When rhombohedral MgZrN<sub>2</sub> (space group R-3m) (-1% biaxial strain in the (0001) plane) is calculated with DFT (r2SCAN), the lattice constant a is 3.180 Å, the lattice constant c is 15.42 Å, the density is 5.293 g/cm³, the mean distance to the nearest neighbour is 2.227 Å, the shortest distance from Zr to its first shell of neighbours is 2.212 Å and the longest distance from Zr to its first shell of neighbours is 2.212 Å.

When trigonal AlBP<sub>2</sub> (space group P3m1) is calculated with DFT (r2SCAN), the lattice constant a is 3.509 Å, the lattice constant c is 5.987 Å, the density is 2.595 g/cm³, the mean distance to the nearest neighbour is 2.088 Å, the shortest distance from Al to its first shell of neighbours is 2.260 Å and the longest distance from Al to its first shell of neighbours is 2.374 Å.

When tetragonal Cu<sub>3</sub>PS<sub>4</sub> (space group I-42m) is calculated with DFT (r2SCAN), the lattice constant a is 5.188 Å, the lattice constant c is 10.20 Å, the density is 4.231 g/cm³ and the mean distance to the nearest neighbour is 2.166 Å.

When rock salt GaTe is calculated with DFT (PBEsol), the lattice constant a is 5.794 Å, the density is 6.739 g/cm³, the mean distance to the nearest neighbour is 2.897 Å, the shortest distance from Ga to its first shell of neighbours is 2.897 Å and the longest distance from Ga to its first shell of neighbours is 2.897 Å. In the lab, GaTe (monoclinic, C2/m) shows a density of 5.44 g/cm³.

When TiRuNiAl (space group F-43m) is calculated with DFT (r2SCAN), the lattice constant a is 5.959 Å, the density is 7.366 g/cm³ and the mean distance to the nearest neighbour is 2.580 Å.

We ran DFT (r2SCAN) on GaAlN2 (space group Pmn21) (-3% biaxial strain in the (001) plane) and found that its lattice constant a is 3.051 Å, its lattice constant b is 5.286 Å, its lattice constant c is 5.165 Å, its density is 4.973 g/cm³, its mean distance to the nearest neighbour is 1.865 Å and its shortest distance from Ga to its first shell of neighbours is 1.904 Å.

When orthorhombic Li<sub>2</sub>O (space group Pnma) is calculated with DFT (r2SCAN), the lattice constant a is 5.044 Å, the lattice constant b is 3.096 Å, the lattice constant c is 5.822 Å, the density is 2.183 g/cm³ and the mean distance to the nearest neighbour is 1.943 Å. Experimentally, Li2O (Fm-3m) has a density of 2.02 g/cm³.

When chalcopyrite AgInTe<sub>2</sub> (at 1.5 GPa) is calculated with hybrid DFT (HSE06), the lattice constant a is 6.458 Å, the lattice constant c is 12.68 Å, the density is 6.002 g/cm³, the mean distance to the nearest neighbour is 2.776 Å, the shortest distance from Ag to its first shell of neighbours is 2.773 Å and the longest distance from Ag to its first shell of neighbours is 2.773 Å. Experimentally, AgInTe2 (chalcopyrite, I-42d) at ambient pressure has a = 6.42, c = 12.59 Å (298 K) and a density of 6.12 g/cm³ (X-ray).

When rhombohedral CdI<sub>2</sub> (space group R-3m) is calculated with r2SCAN+rVV10, the lattice constant a is 4.248 Å, the lattice constant c is 20.74 Å, the density is 5.630 g/cm³, the mean distance to the nearest neighbour is 2.995 Å and the mean distance from Cd to its 6 nearest neighbours is 2.995 Å. When CdI2 (phase not stated) is measured, the density is 5.64 g/cm³.

We ran DFT (r2SCAN) on orthorhombic GaAl<sub>2</sub>P<sub>3</sub> (space group Imm2) and found that its lattice constant a is 3.866 Å, its lattice constant b is 11.60 Å, its lattice constant c is 5.464 Å, its density is 2.936 g/cm³ and its mean distance to the nearest neighbour is 2.366 Å.

When tetragonal MgIrGa (space group I4mm) (+1% biaxial strain in the (001) plane) is calculated with DFT (r2SCAN), the lattice constant a is 3.195 Å, the lattice constant c is 8.960 Å, the density is 10.39 g/cm³, the mean distance to the nearest neighbour is 2.646 Å, the shortest distance from Ga to its first shell of neighbours is 2.597 Å and the strain normal to the (001) plane is -1.244 %.

We ran DFT (r2SCAN) on orthorhombic ordered Cd<sub>0.5</sub>Hg<sub>0.5</sub>S<sub>0.5</sub>Te<sub>0.5</sub> (space group Pmm2) and found that its lattice constant a is 4.424 Å, its lattice constant b is 4.427 Å, its lattice constant c is 6.188 Å, its density is 6.476 g/cm³ and its mean distance to the nearest neighbour is 2.647 Å.